Computed values

LAK run on (10-10)-oriented Sn3SSe2 surface [P-3m1], 14.4 Å thick film finished: ionisation energy = 4.4 eV
PBE run on Ag2BaAs2 [I4/mmm] (remark: doubtful: it includes the strain energy of another functional's geometry) finished: formation energy per atom = -0.5 eV atom⁻¹
PBE+D3(BJ) run on (10-10)-oriented AlInCu2O4 surface [P-3m1], 8.0 Å thick film finished: EA = 4.3 eV
PBEsol run on Sn2CuAg2Pd3 [Pmm2], As_Sn center (site 1 of 2), 25% As substitution finished: density of states within about 0.4 eV of the Fermi energy = 0.409 states/eV per atom
PBEsol run on ordered Ga0.5Al0.5N [Pmn21], C_N center (next to 3 Al and 1 Ga), substituted fraction x = 1/16 finished: net spin magnetisation per cell = 0.999 μ_B, largest on-site spin moment = 0.269 μ_B
PBEsol run on Hf5ZrN6 [C2/m] finished: unit-cell parameter a = 5.513 Å, b = 9.554 Å, unit-cell edge length c = 5.510 Å
PBE run on Al3As2Sb [I-4m2], neutral V_Al center (next to 4 As), 54 atoms per supercell finished: calculated gap between the highest occupied and lowest unoccupied levels = 0.000 eV
LAK run on AlGaScInO6 [Cm] (remark: doubtful) finished: mh* (harmonic average over directions) = 2.381 mₑ